DFT results

Calculations on defect complex of an oxygen vacancy and an added nitrogen atom near the a-SiO<sub>2</sub>/a-InGaZnO<sub>4</sub> heterointerface (distance from interface 1 into the amorphous InGaZnO<sub>4</sub>: 0.8 Å) with r2SCAN meta-GGA (remark: one site in one model; the glass itself may hold the carrier; the same calculation in HSE06 missed its lab check) yield a thermodynamic transition level ε(0/-1) relative to the valence band maximum of amorphous InGaZnO<sub>4</sub> of 1.38 eV.